DFT results

| formula | space group | case | method | remark | average electron effective mass [m_0] |
|---|---|---|---|---|---|
| C8H26Al2N4 | P-1 | at 3 GPa | r²SCAN+D4 | doubtful: the cell isn't fully relaxed | 1.22 |